In2 Se4 Zn1 in R3m | SevenNet-0+D3(BJ) (machine-learned potential) | lowest optical phonon at the zone centre (negative if imaginary) 15.87 cm⁻¹
Ag5 V2 in I4/mmm | MACE-MPA-0 (machine-learned potential) (remark: doubtful: it relaxed to a cell whose proportions differ from the given one's by over 8%) | elastic constant C44 35.68 GPa | Poisson's ratio (Hill average) 0.394 | longitudinal speed of sound in a polycrystal 3.555 km/s | transverse speed of sound in a polycrystal 1.489 km/s | elastic Debye temperature 196.1 K
Al1 Mg2 O6 Ta1 in R3 | PBEsol (remark: without LO-TO splitting) | highest zone-center phonon 805 cm⁻¹
Al1 Ir1 Li1 Ta1 in F-43m | HISS | volume 14 Å³ per atom
S2 Se4 Ti1 W2 in P3m1, -2.4% uniaxial strain along [11-20] | r²SCAN+D3(BJ) | mean transverse strain 0.426 %
O12 W1 Y6 in R-3, +2% uniaxial strain along [0001] | LDA | theoretical smallest direct gap 3.238 eV
Nb5 Si3 Ti1 in R3 | r2SCAN | theoretical band gap 0.0 eV
Ag2 Al4 Ti1 in R-3m | TM | density of states within about 0.2 eV of the Fermi level 0.395 states/eV per atom
TiAu4 in I4/m, -2% biaxial strain in the (001) plane | LDA | theoretical band gap 0.0 eV
B3 Cr2 Y2 in C2/m | PBEsol+DMFT | largest lasting moment of a d shell in the paramagnet 0.357 μB | largest instantaneous moment of a d shell 1.951 μB | mass enhancement of the quasiparticles 1.280
Ir1 Si2 V5 in P-4m2 | PET-OMat-S (machine-learned potential) | formation energy -0.6 eV per atom
Sn2Se3 in R-3m, on the lattice of Sn2Te3 | MS-B86bl (remark: doubtful) | density of states within about 0.2 eV of the Fermi level 0.207 states/eV per atom